| crystal | space group | system | method | calculated band gap [eV] |
|---|---|---|---|---|
| HfNb₂TiO₈ | #35 | ε = +3% along [001], all other strain components zero | LAK | 0.00 |